First-principles data

formula & case & functional & remark & standard Gibbs energy difference (products − reactants) at 25 °C [kJ/mol] \\
\hline
aqueous conversion of [Cu(C2H8N2)(OH)(H2O)2]⁺ (square pyramidal, doublet, ligand bound by 2 amine N) to [Cu(C2H8N2)(OH)(H2O)]⁺ (square planar, doublet, ligand bound by 2 amine N) & balanced by liquid water; ligand, in any protonation state: ethylenediamine & ωB97M-V/SMD//B3LYP-D4 with 12 explicit outer waters and a learned potential's vibrations & not checked against measurements; unsure by about 10 kJ/mol & 5.0 \\
aqueous conversion of [TaO(C3H2O4)(OH)2(H2O)]⁻ (octahedral, singlet, ligand bound by 2 carboxyl O) to [Ta(C3H2O4)(OH)4]⁻ (octahedral, singlet, ligand bound by 2 carboxyl O) & balanced by liquid water; ligand, in any protonation state: malonate & ωB97M-V/SMD//B3LYP-D4 with 12 explicit outer waters and a learned potential's vibrations & not checked against measurements; unsure by about 10 kJ/mol & 2.0 \\
aqueous conversion of [SbF4(H2O)]⁻ (distorted square pyramidal, singlet) to [SbF4]⁻ (seesaw, singlet) & reaction balanced with liquid water & r2SCAN-D4/SMD//B3LYP-D4 with no outer waters & not checked against measurements & -13.9 \\
aqueous conversion of [TaO(C2H4NO2)2(OH)(H2O)] (distorted pentagonal bipyramidal, singlet, ligand bound by 2 amine N and 2 carboxyl O) to [TaO(C2H4NO2)(C2H5NO2)(OH)2] (octahedral, singlet, ligand bound by 1 amine N and 2 carboxyl O, protonated at amine N) & balanced by liquid water; ligand, in any protonation state: glycinate & ωB97M-V/SMD//B3LYP-D4 with no outer waters & not checked against measurements & 9.3 \\
the aqueous conversion of [Pb(NH2OH)2(H2O)3]²⁺ (roughly square pyramidal, singlet, ligand bound by 1 O on N and 1 amine N, protonated at O on N and amine N) to [Pb(NH2OH)2(H2O)2]²⁺ (seesaw, singlet, ligand bound by 1 O on N and 1 amine N, protonated at O on N and amine N) & balanced by liquid water; ligand, in any protonation state: hydroxylamine & PBE0-D3(BJ)/SMD//B3LYP-D4 with no outer waters & not checked against measurements & -3.0 \\
aqueous conversion of [Cu(C7H6N2)(OH)(H2O)4]⁺ (octahedral, doublet, ligand bound by 1 ring N, protonated at ring N) to [Cu(C7H6N2)(OH)(H2O)2]⁺ (square planar, doublet, ligand bound by 1 ring N, protonated at ring N) & balanced by liquid water; ligand, in any protonation state: benzimidazole & LC-ωPBE-D3(BJ)/SMD//B3LYP-D4 with no outer waters & not checked against measurements & -14.0 \\
aqueous conversion of [Hf(C2F3O2)(OH)3(H2O)3] (capped octahedral, singlet, ligand bound by 1 carboxyl O) to [Hf(C2F3O2)(OH)3(H2O)2] (octahedral, singlet, ligand bound by 1 carboxyl O) & balanced by liquid water; ligand, in any protonation state: trifluoroacetate & ωB97M-V/SMD//B3LYP-D4 with 12 explicit outer waters and a learned potential's vibrations & not checked against measurements; unsure by about 10 kJ/mol & 2.0 \\
the aqueous conversion of [Zn(C6H4O2)(H2O)4] (octahedral, singlet, ligand bound by 2 phenolic O) to [Zn(C6H5O2)(OH)(H2O)2] (trigonal bipyramidal, singlet, ligand bound by 1 phenolic O and 1 phenolic OH, protonated at coordinated phenolic O) & balanced by liquid water; ligand, in any protonation state: catecholate & r2SCAN-D4/SMD//B3LYP-D4 with no outer waters & not checked against measurements & 11.8 \\